DFT results

Within DFT (r2SCAN), HfIn2Se4 (No. 156) is found to have a formation energy of -1.03 eV per atom. CoSiTe3 (No. 148) was studied in r2SCAN+rVV10, where its magnetic moment equals 0.00 μB per atom. Within r2SCAN+U, TiMnSr2O6 (No. 123) is found to have a volume of 11.5 Å³ per atom. AlSbO4 (No. 18) was studied in DFT (r2SCAN), where its formation energy equals -2.28 eV per atom. CsReCl4 (C2/c) (transition: Néel) was studied in r2SCAN linear response, Monte Carlo, where its Néel temperature by linear response equals 219 K. Ni3Fe2Y (No. 65) was studied in DFT (r2SCAN), where its calculated band gap equals 0.00 eV. Within DFT (PBE), HgCsPO4 (No. 82) is found to have a formation energy of -1.66 eV per atom. Within r2SCAN+rVV10, CuAgK2O4 (No. 47) is found to have a formation energy of -0.99 eV per atom.